Simulation summary

## Ti4Ta2NbVSi8 in Cmmm
PW91 results
remark: doubtful: it includes the strain energy of another functional's geometry
formation energy per atom: -0.4 eV per atom

## Al5In3Ga4Te2Se10, sheet
DFT (PBE) results
remark: doubtful: it includes the strain energy of another functional's geometry
enthalpy of mixing from the two-dimensional end members In4Ga2TeSe5 and Al4Ga2TeSe5 of the same structure type: -0.146 meV atom⁻¹

## zinc-blende ZnO(1 1 0) surface, 4.8 Å thick layer
PBEsol+U results
remark: doubtful: it includes the strain energy of another functional's geometry
surface formation energy: 1.1 J/m²

## WN2(11-20) surface in P63/mmc, No. 194, 7.3 Å thick layer
DFT (PBE) results
surface formation energy: 3.3 J/m²

## WNbO4 in P-6m2, No. 187, neutral interstitial Nb (Nb_{i}), 24-atom supercell
optB88-vdW results
near-Fermi-level density of states (DOS, window half-width ≈ 0.4 eV): 0.234 states/eV per atom

## CoPt2Cu in Pmmm, (110) surface, 4.3 Å film
DFT (PBEsol) results
remark: doubtful
spin polarization near EF: -41.28 %

## LiCu2P2 in I4/mmm, (100) surface, 5.8 Å film
DFT (PBE) results
near-Fermi-level density of states (DOS, window half-width ≈ 0.2 eV): 0.178 states/eV per atom

## Cu3Sn in P63/mmc, No. 194, neutral H at an interstitial site (H_{i}), copper-rich, 24 atoms/cell
r2SCAN meta-GGA results
formation energy: 0.9 eV

## quartz (SiO2) in P3221, No. 154, (0001) facet, 5.5 Å thick layer
HSE06@PBE results
theoretical band gap Eg: 5.3 eV
experiment: bulk SiO2 (quartz, P3121): band gap = 9.0 eV (approximate)

## ordered NbWS2.5Se1.5 in P3m1, No. 156, I substitutional on Se (ISe) (site 2 of 3), sublattice concentration 1/9
PBE+D3(BJ) results
a-axis lattice constant: 3.276 Å
unit-cell parameter c: 24.78 Å
mean distance between the dopant and its 3 nearest neighbours: 2.789 Å
lattice volume change on a per-atom basis: 1.327 %

## L12 ScIr3 in Pm-3m, (111) surface, 6.7 Å film
r2SCAN meta-GGA results
remark: doubtful: it includes the strain energy of another functional's geometry
surface formation energy: 2.2 J/m²

## tetragonal BiOCl in P4/nmm, No. 129, sheet, 3 ML
HSE06@PBE results
theoretical band gap Eg: 3.6 eV
experiment: bulk BiOCl (P4/nmm): band gap = 3.2 eV (indirect)

## ThPt2 in Fd-3m, No. 227, Lu substitutional on Th (LuTh), sublattice concentration 1/8
r2SCAN+SOC results
remark: doubtful: it includes the strain energy of another functional's geometry
ΔE_sub: -0.5 eV

## GaSBr in Pmmn, No. 59, sheet, 2 ML
PBE0@PBE results
ionization energy: 7.4 eV

## In in I4/mmm, (100) surface, 5.0 Å film
DFT-LDA results
remark: doubtful: it includes the strain energy of another functional's geometry
surface formation energy: 0.6 J/m²
experiment: In (I4/mmm): mean surface energy = 0.63 J/m² (generally measured just below the melting point)

## CoAl, (001) film, slab thickness of about 12 Å, indexed in the ordered cell, Al atoms nearest the surface replaced with Si
r2SCAN meta-GGA results
net magnetic moment μ: 0.4 μB/atom

## NbSi3C4 in P3m1, No. 156
DFT (PBEsol) results
near-Fermi-level density of states (DOS, window half-width ≈ 0.4 eV): 0.251 states/eV per atom

## CdHgZnS3(0 1 0) surface in Imm2, No. 44, 5.9 Å thick layer
PBE+D3(BJ) results
remark: doubtful: it includes the strain energy of another functional's geometry
surface formation energy: 0.6 J/m²

## In4Ga2P3As3 in Cm, No. 8
DFT-LDA results
volume: 25 Å³/atom

## SnPt4Se10 in C2/m, No. 12, sheet, layer number N = 1
DFT-LDA results
theoretical direct band gap: 1.060 eV

## In3P2As in Cm, neutral In vacancy (next to 2 As and 2 P), 30-atom cell
HSE06 hybrid DFT results
remark: doubtful
net μ_spin per cell: 3 Bohr magnetons

## MgSn2SSe2 in P-3m1, No. 164
HSE06 hybrid DFT results
theoretical largest energy gap near the Fermi level: 0.381 eV
theoretical gap between the highest occupied and lowest unoccupied levels: 0.381 eV

## ordered AlAs0.5Sb0.5 in R3m, No. 160
DFT (PBEsol) results
formation energy per atom: -0.2 eV per atom

## InAl2 in P-3m1, (10-10) surface, 10.6 Å film
DFT (PBE) results
electron work function: 4.1 eV

## TiMoCo2Si2(1 0 0) surface in Pmn21, No. 31, 5.4 Å thick layer
revPBE results
near-Fermi-level density of states (DOS, window half-width ≈ 0.2 eV): 1.150 states/eV per atom

## LaHg in P4/mmm, No. 123, Al substitutional on Hg (AlHg), 1-in-16 doping, with +3% equibiaxial strain parallel to (001)
DFT-LDA results
remark: doubtful: it includes the strain energy of another functional's geometry
ΔE_sub: 0.6 eV

## ScCu2AlO4 in P-3m1
HSEsol results
theoretical band gap Eg: 3.5 eV

## NiZnAl4(1 0 0) surface in I422, No. 97, 6.0 Å thick layer
DFT (PBEsol) results
average nearest-neighbor distance: 2.398 Å
distance between the top and bottom atomic planes of the slab: 4.739 Å
min. internuclear distance: 2.378 Å

## GeSiO4 in Pmn21, (100) surface, 7.0 Å film
PBE+D3(BJ) results
theoretical band gap Eg: 0.9 eV

## ordered Si2.5Ge1.5C in Cm, No. 8, Sb substitutional on Si (SbSi) (site 3 of 5), sublattice concentration 1/15
GFN1-xTB (tight binding) results
near-Fermi-level density of states (DOS, window half-width ≈ 0.4 eV): 0.148 states/eV per atom

## ordered ZnS0.4Se0.2Te0.4 in Imm2, No. 44
Stillinger-Weber (force field) results
Voigt–Reuss–Hill shear modulus: 28.58 GPa
E_VRH: 76.91 GPa

## WTaS2Se2 in P-6m2, No. 187, neutral Se on the S site (SeS), pure-element reservoirs, 24-atom supercell
PBE+D3(BJ) results
formation energy: 0.5 eV